scandium mononitride (ScN) (space group Fm3̄m, #225) (on the lattice of TiN) was studied in DFT-r2SCAN, where its N(E) within ~0.2 eV of EF equals 0.016 states/eV per atom.
Ba₂SnPbO₆ (space group P4/mmm, #123) was studied in BLYP (remark: doubtful), where its N(E) within ~0.2 eV of EF equals 0.197 states/eV per atom.
Within DFT-PBE, Sr₂HfNbO₆ (space group P4/mmm, #123) is found to have a N(E) within ~0.2 eV of EF of 0.232 states/eV per atom.
Within DFT-PBE, CaLaMn₂O₆ (space group Fm3̄m, #225) is found to have a N(E) within ~0.2 eV of EF of 0.135 states/eV per atom and a highest spin moment of any atom of 3.034 μB. In experiments on La0.5Ca0.5MnO3 (alloy, Pnma), the ordered moment is 4.16 μB (for Mn, 9 K, kinetically arrested ferromagnetic phase, field-cooled in 7 T, neutron diffraction).
Within DFT-r2SCAN, Mo (space group Im-3m) is found to have a N(E) within ~0.2 eV of EF of 0.575 states/eV per atom and an average band velocity magnitude at EF of 8.243 10⁵ m/s.
Within PW91, YNi2Si2 (space group I4/mmm) (at 6 GPa) is found to have a N(E) within ~0.2 eV of EF of 0.611 states/eV per atom.
Within WC, cubic LaTiO3 (space group Pm-3m) (+1.2% biaxial strain in the (001) plane) is found to have a N(E) within ~0.2 eV of EF of 0.403 states/eV per atom, an E_strain of 4.004 meV per atom and a mean biaxial stress (tension positive) of 4.446 GPa.
Within DFT-PBE, KGeAsCl2 (space group P-6m2) (at 3 GPa) is found to have a N(E) within ~0.2 eV of EF of 1.089 states/eV per atom.
Within LDA+SOC, GaAlSb₂ (space group C2/m, #12) is found to have a N(E) within ~0.2 eV of EF of 0.341 states/eV per atom and an average band velocity magnitude at EF of 9.445 10⁵ m/s.
In₃GaP₄ (space group Pmmm, #47) (at 3 GPa) was studied in PBE+D3(BJ) (remark: doubtful), where its N(E) within ~0.2 eV of EF equals 0.372 states/eV per atom.
Within DFT (LDA), LuPd₂ (space group I4/mmm, #139) (on the lattice of LuAg2) is found to have a N(E) within ~0.2 eV of EF of 0.605 states/eV per atom.
Within DFT-PBEsol, Na₃Cd (space group Fm3̄m, #225) is found to have a N(E) within ~0.2 eV of EF of 0.441 states/eV per atom and an average band velocity magnitude at EF of 8.324 10⁵ m/s.
Y4Te2Se (space group R-3m) was studied in DFT-PBE, where its N(E) within ~0.2 eV of EF equals 0.909 states/eV per atom.
rocksalt neodymium monosulfide was studied in DFT-PBE, where its N(E) within ~0.2 eV of EF equals 1.837 states/eV per atom, its average band velocity magnitude at EF equals 1.283 10⁵ m/s, its near-EF spin polarization equals 84.87 %, its arithmetic mean of the Voigt and Reuss shear moduli equals 37.92 GPa, its VRH Young's modulus equals 95.88 GPa and its elastic stiffness c11 equals 168.3 GPa.
Sn₃Si (space group P3m1, #156) was studied in DFT-PBE (remark: doubtful), where its N(E) within ~0.2 eV of EF equals 0.131 states/eV per atom.
HfCo₂ (space group Fd3̄m, #227) (-1% biaxial strain in the (001) plane) was studied in DFT-PBEsol, where its N(E) within ~0.2 eV of EF equals 1.329 states/eV per atom, its near-EF spin polarization equals -1.27 %, its highest spin moment of any atom equals 0.271 μB, its E_strain equals 3.012 meV per atom and its mean biaxial stress (tension positive) equals -3.441 GPa.
CaLi₂Si₂ (space group I4/mmm, #139) (at 6 GPa) was studied in DFT-PBEsol, where its N(E) within ~0.2 eV of EF equals 0.282 states/eV per atom.
Ni₄Al₃In (space group Im3̄m, #229) was studied in DFT-PBEsol, where its N(E) within ~0.2 eV of EF equals 0.440 states/eV per atom, its arithmetic mean of the Voigt and Reuss shear moduli equals 66.47 GPa, its VRH Young's modulus equals 175.7 GPa, its elastic stiffness c11 equals 204.5 GPa, its elastic stiffness c12 equals 143.7 GPa and its elastic stiffness c44 equals 111.4 GPa.
Within SCAN, Pb2In (space group I4/mmm) is found to have a N(E) within ~0.2 eV of EF of 0.513 states/eV per atom and an average band velocity magnitude at EF of 12.20 10⁵ m/s.
TlSr₂AsCl₂ (space group P6̄m2, #187) was studied in DFT-PBEsol, where its N(E) within ~0.2 eV of EF equals 0.635 states/eV per atom.
Sn₃SiGe₄ (space group P3m1, #156) was studied in DFT-PBE, where its N(E) within ~0.2 eV of EF equals 0.180 states/eV per atom.
Within DFT-PBEsol, Nb3Co3SnGeSi2 (space group Pm) is found to have a N(E) within ~0.2 eV of EF of 0.839 states/eV per atom.
Within DFT-PBEsol, HfVN₂ (space group R3̄m, #166) is found to have a N(E) within ~0.2 eV of EF of 0.462 states/eV per atom and an average band velocity magnitude at EF of 4.473 10⁵ m/s.
Pb4C3Ge (space group Amm2) was studied in rev-vdW-DF2, where its N(E) within ~0.2 eV of EF equals 0.185 states/eV per atom.
TaIrCo₂ (space group P4/mmm, #123) (at 15 GPa) was studied in r²SCAN+rVV10, where its N(E) within ~0.2 eV of EF equals 0.586 states/eV per atom and its average band velocity magnitude at EF equals 3.699 10⁵ m/s.
Within DFT-PBE, Pt₂Pd₂GeSi₃ (space group Pm, #6) is found to have a N(E) within ~0.2 eV of EF of 0.267 states/eV per atom.
Mn (space group Fm-3m) (at 2 GPa) was studied in AM05 (remark: doubtful), where its N(E) within ~0.2 eV of EF equals 1.426 states/eV per atom and its average band velocity magnitude at EF equals 4.165 10⁵ m/s.
Within LDA+SOC, AuCuSn2 (space group Pnnm) (+2% uniaxial strain along [001]) is found to have a N(E) within ~0.2 eV of EF of 0.338 states/eV per atom.
Within DFT-PBE, manganese nickel nitride (Mn₃NiN) (space group Pm3̄m, #221) (+1.5% uniaxial strain along [001], other dimensions held) is found to have a N(E) within ~0.2 eV of EF of 0.920 states/eV per atom, a near-EF spin polarization of -9.86 % and a highest spin moment of any atom of 2.448 μB.
A sheet of IrO2 (+0.5% biaxial strain in its plane) was studied in r²SCAN+SOC, where its N(E) within ~0.2 eV of EF equals 0.932 states/eV per atom, its E_strain equals 0.819 meV per atom and its mean in-plane stress (σxx + σyy)/2 (negative in compression) equals 1.030 N/m.
Within PW91, TiTaSiGe (space group Pmmm, #47) (+2% uniaxial strain along [100]) is found to have a N(E) within ~0.2 eV of EF of 0.497 states/eV per atom.
Sr₂TiMnO₆ (space group P4/mmm, #123) (at 4 GPa) was studied in DFT-PBE (remark: not the ground state; doubtful), where its N(E) within ~0.2 eV of EF equals 0.100 states/eV per atom and its near-EF spin polarization equals 78.23 %.